Calculated properties

compound  space group  case  method  remark  maximum zone-center phonon frequency (no LO-TO splitting) [cm⁻¹]
SrGaAlS$_4$  P4/nbm, no. 125  -  DFT-PBEsol  without LO-TO splitting  479
ordered Ge$_{0.75}$Si$_{0.25}$  P2$_1$/m, no. 11  -  GFN1-xTB (tight binding)  without LO-TO splitting  424
TaAg$_2$Al$_5$  I4/mmm, no. 139  -  PET-OMat-S (machine-learned potential)  without LO-TO splitting  327
C$_{20}$H$_{10}$N$_2$  P$\bar{1}$, no. 2  at 3 GPa  PET-OMAD-S+D3(BJ) (machine-learned potential)  without LO-TO splitting  3142
ordered AlP$_{0.75}$As$_{0.25}$  R3m, no. 160  -  PET-OMat-S+D3(BJ) (machine-learned potential)  without LO-TO splitting  464
CsNa$_2$Bi  Fm$\bar{3}$m, no. 225  -  DFT-r2SCAN  without LO-TO splitting  125
KAgGe$_2$H$_6$  Pm, no. 6  -  PET-OMat-S (machine-learned potential)  without LO-TO splitting  1858
ordered Cs$_{1.5}$Na$_{1.5}$Sb  P3m1, no. 156  -  MACE-MPA-0 (machine-learned potential)  without LO-TO splitting  155
rhombohedral lanthanum gallate  -  -  DFT-PBEsol  without LO-TO splitting  696
LaRhTl$_4$Si$_2$  P4/mmm, no. 123  -  PET-MAD-S 1.6 (machine-learned potential)  doubtful: it relaxed to a cell whose proportions differ from the given one's by over 8%; without LO-TO splitting  470
Mg$_2$AsBiO$_6$  R3, no. 146  -  MACE-MPA-0 (machine-learned potential)  without LO-TO splitting  659
FePt3Pd8  P2/m  -  EAM (force field)  without LO-TO splitting  218